Calculated properties

SnTeS4, neutral Te vacancy in a sheet, 36-atom cell / DFT (r2SCAN) / height between the outermost atoms: 3.195 Å / mean outward shift of the defect site's first shell of neighbours: 0.165 Å / largest shift of a host atom: 0.396 Å